Simulation summary

compound & case & functional & remark & result \\
\hline
Al,H-codoped polar orthorhombic ZrO$_2$ (Pca2₁) with Al on 3.12% of cation sites and H on 1.56% of anion sites & stress-free, Zr$_{31}$AlO$_{63}$H SQS supercell, one configuration & r2SCAN+rVV10 & - & volume per cation site 33.66 Å³; mean polar displacement of the anions from their fluorite sites 0.274 Å \\
wurtzite Al$_{0.67}$Sc$_{0.33}$N with 2.08% Zn and 2.08% Ti on the cation sublattice & no applied stress, one quasirandom Al$_{30}$Sc$_{16}$TiZnN$_{48}$ supercell, lowest-energy route found for polarity inversion of 48 f.u., path unconstrained & r2SCAN+rVV10 & - & volume per cation site (at the transition state) 21.92 Å³; c/a ratio (at the transition state) 1.251; calculated band gap (at the transition state) 1.9 eV \\
polar Pca2₁ HfO$_2$ containing Tm on 12.5% of cation sites together with compensating O-site vacancies on 3.12% of O sites & no applied stress, one quasirandom Hf$_{28}$Tm$_4$O$_{62}$ supercell, lowest-energy route found for polarity inversion of 32 f.u., path unconstrained & r2SCAN+rVV10 & 4f levels left out & volume per cation site (at the transition state) 33.68 Å³; calculated band gap (at the transition state) 4.5 eV \\
polar orthorhombic (Pca21) ZrO$_2$ with C on 3.12% of the anion sites and compensating vacancies on 3.12% of the O sites & uniform switching with interconversion of polar and spacer layers, Zr$_{32}$C$_2$O$_{60}$ supercell, no external stress & r2SCAN+rVV10 & - & volume per cation site (at the transition state) 34.24 Å³; calculated band gap (at the transition state) 2.4 eV \\
layered hexagonal AlN co-doped with 16.7 cat% Mg and 16.7 cat% Hf, held flat & on a wurtzite-phase (0001) template at -2% epitaxial strain, single quasirandom Al$_{32}$Mg$_8$Hf$_8$N$_{48}$ supercell & r2SCAN+rVV10 & - & volume per cation site 20.15 Å³; c/a ratio 1.459; mean in-plane stress (positive if tensile) -39.3 GPa \\
layered hexagonal AlN co-doped with 16.7 cat% Ca and 16.7 cat% Si, held flat & on a wurtzite-phase (0001) template at 0% epitaxial strain, single quasirandom Al$_{32}$Ca$_8$Si$_8$N$_{48}$ supercell & r2SCAN+rVV10 & - & volume per cation site 20.68 Å³; c/a ratio 1.484; mean in-plane stress (positive if tensile) -23.1 GPa \\
polar Pca2₁ HfO$_2$ containing Gd on 6.25% of cation sites together with compensating O-site vacancies on 1.56% of O sites & epitaxially strained to the (001) plane of the polar phase at -1% biaxial strain, in its own lowest-energy orientation, single Hf$_{30}$Gd$_2$O$_{63}$ SQS & r2SCAN+rVV10 & - & volume per cation site 33.11 Å³; mean in-plane stress (positive if tensile) -4.8 GPa \\
polar Pca2₁ HfO$_2$ containing Sc on 12.5% of cation sites together with compensating O-site vacancies on 3.12% of O sites & (111) layer under equibiaxial strain of -2%, one Hf$_{28}$Sc$_4$O$_{62}$ special quasi-random cell, domain-wall-free polarization reversal through the tetragonal phase & r2SCAN+rVV10 & includes an atom's hop to another site; the tetragonal structure is distorted & volume per cation site (at the transition state) 32.46 Å³; calculated band gap (at the transition state) 4.4 eV \\